Simulation summary

the aqueous cleavage of the Si-N bond of Si(NH2)2F-NHSiH3 (a cluster model of silicon nitride) by HF2⁻, 6 further explicit waters, etchant at 1 mol/L, an alternative to the lowest path found, associative path; r2SCAN-D4/SMD//B3LYP-D4 (remark: this method missed its lab check; ωB97M-V's Si-N barriers are far below those from measured etch rates); Gibbs energy of activation at 25 °C taken as the largest increase from the reactants or any preceding minimum: 65.4 kJ mol⁻¹